Simulation summary

Task: estimate the HSE06 result for K2NiCl3F (space group Immm).
Answer: sizes of the largest moments within atomic spheres (Ni) 1.69 μB

Task: estimate the r²SCAN+rVV10 result for CsRbTcI6 (space group P312).
Answer: net moment 0.00 μB/atom

Task: estimate the r2SCAN result for La2Ag2Al (space group C2/m).
Answer: nearest neighbours (Ag–Al) 2.65 Å and nearest neighbours (La–Ag) 3.23 Å

Q: What does r²SCAN+rVV10 give for TlMgIn2Br5 (space group Cmc21)?
A: The energy above hull is 82 meV/atom, the cohesive energy is 2.91 eV/atom, the density is 4.77 g/cm³ and the formation energy with spin-orbit coupling is -1.015 eV/atom.